We ran r2SCAN meta-GGA on VTaNb3N5 (Cm, monoclinic) and found that its shortest distance from Nb to its first shell of neighbours is 2.120 Å and its longest distance from Nb to its first shell of neighbours is 2.257 Å.

We ran r2SCAN meta-GGA on Nb6InGa (Pm-3) (+2.4% uniaxial strain along [111], other dimensions held) (remark: doubtful: the cells may differ in a second way, such as a distortion that only some of them made, so their differences needn't come from the stated change) and found that its shortest distance from Nb to its first shell of neighbours is 2.567 Å and its longest distance from Nb to its first shell of neighbours is 3.298 Å.

When Tl2NbO3F (I4mm) (-0.5% uniaxial strain along [100]) is calculated with r2SCAN meta-GGA (remark: doubtful), the shortest distance from Nb to its first shell of neighbours is 1.821 Å.

We ran r2SCAN meta-GGA on NbV7B8 (C2) and found that its shortest distance from Nb to its first shell of neighbours is 2.279 Å and its longest distance from Nb to its first shell of neighbours is 2.388 Å.

When Nb2PdSe6 (C2/m, monoclinic) is calculated with r2SCAN+D3(BJ), the shortest distance from Nb to its first shell of neighbours is 2.577 Å and the longest distance from Nb to its first shell of neighbours is 2.641 Å.

When monoclinic FeNbO4 (P2/c) is calculated with r2SCAN meta-GGA, the shortest distance from Nb to its first shell of neighbours is 1.884 Å and the longest distance from Nb to its first shell of neighbours is 2.168 Å.

We ran r2SCAN meta-GGA on Nb3MoAs6 (Cm) and found that its shortest distance from Nb to its first shell of neighbours is 2.562 Å and its longest distance from Nb to its first shell of neighbours is 2.687 Å.

When Nb2V9 (C2/m, monoclinic) is calculated with r2SCAN meta-GGA, the shortest distance from Nb to its first shell of neighbours is 2.653 Å and the longest distance from Nb to its first shell of neighbours is 2.685 Å.

When NbOBrI2 (C2/m) is calculated with r2SCAN+D3(BJ), the shortest distance from Nb to its first shell of neighbours is 1.929 Å and the longest distance from Nb to its first shell of neighbours is 1.929 Å.

We ran HSE06 hybrid DFT on R-niobium pentoxide and found that its shortest distance from Nb to its first shell of neighbours is 1.761 Å and its longest distance from Nb to its first shell of neighbours is 2.205 Å.

When Cu2Ni3Co3Nb4 (Pm, monoclinic) is calculated with r2SCAN meta-GGA, the shortest distance from Nb to its first shell of neighbours is 2.702 Å and the longest distance from Nb to its first shell of neighbours is 2.967 Å.

We ran r2SCAN meta-GGA on Bi2FeNb6 (P-62m, hexagonal) (biaxial ε_∥ = -1.5%, (11-20) plane) (remark: doubtful: the cells may differ in a second way, such as a distortion that only some of them made, so their differences needn't come from the stated change) and found that its shortest distance from Nb to its first shell of neighbours is 2.410 Å.

When NbKS3 (Amm2, orthorhombic) (uniaxial strain ε = -3.6% along [001]) is calculated with DFT (PBEsol) (remark: doubtful: the k-mesh, or the interpolation on it, may be too coarse), the shortest distance from Nb to its first shell of neighbours is 2.247 Å.

We ran r2SCAN meta-GGA on Mo8W2Nb (C2/m, monoclinic) and found that its shortest distance from Nb to its first shell of neighbours is 2.759 Å and its longest distance from Nb to its first shell of neighbours is 2.772 Å.